DFT results

When the He + Ar system (two neutral atoms in free space) (lowest state found, referenced to the free atoms) is calculated with scalar-relativistic LDA (remark: the same calculation in r2SCAN missed its lab check on noble gases' repulsion below 80 eV), the interatomic potential at 1.2 Å is 9.969 eV, the interatomic potential at 1.3 Å is 7.122 eV, the interatomic potential at 1.4 Å is 5.018 eV, the interatomic potential at 1.5 Å is 3.488 eV, the interatomic potential at 1.6 Å is 2.393 eV and the interatomic potential at 1.8 Å is 1.078 eV.